First-principles data

According to DFT-r2SCAN, YZn intermetallic [#63] has a net magnetic moment of 0.18 μB per atom. According to DFT-r2SCAN, the chromium arsenide CrAs3 [#204] has a net magnetic moment of 0.74 μB per atom. According to r²SCAN+rVV10, the cesium bismuth neptunium selenide Cs3Bi2NpSe6 [#12] has a net magnetic moment of 0.00 μB per atom. At the DFT-r2SCAN level, SrLa2Co [P-3m1] shows a net magnetic moment of 0.10 μB per atom. According to r²SCAN+U+rVV10, the cesium mercury cobalt bromide CsHgCo2Br8 [#148] has a net magnetic moment of 0.00 μB per atom. At the DFT-r2SCAN level, SrNiPu2N4 [Cmcm] shows a net magnetic moment of 0.75 μB per atom. According to DFT-r2SCAN, MnPdPt2 intermetallic [#139] has a net magnetic moment of 0.00 μB per atom. At the DFT-r2SCAN level, Ti4Co5Ga intermetallic [#123] shows a net magnetic moment of 0.40 μB per atom. At the r²SCAN+rVV10 level, the thallium iron uranium selenide TlFeUSe3 [#63] shows a net magnetic moment of 0.17 μB per atom. According to DFT-r2SCAN, the thallium gold fluoride Tl2AuF8 [#12] has a net magnetic moment of 0.00 μB per atom. According to r²SCAN+U, Tutton salt Tl2Mn(SeO4)2·6H2O has a net magnetic moment of 0.16 μB per atom. At the DFT-r2SCAN level, PuBrF [P4/nmm] shows a net magnetic moment of 0.00 μB per atom. At the r²SCAN+U level, Fe8SiO12 [#11] shows a net magnetic moment of 0.00 μB per atom. According to DFT-r2SCAN, Ti2Co3Ge2 [R3m] has a net magnetic moment of 0.14 μB per atom. Experimentally, Fe2CrGa (L2_1, Fm-3m) has a saturation moment per atom of 0.65 μB. At the DFT-r2SCAN level, Fe2CrGa [F-43m] shows a net magnetic moment of 0.48 μB per atom. At the DFT-r2SCAN level, MnCo4Sn6 intermetallic [#8] shows a net magnetic moment of 0.00 μB per atom.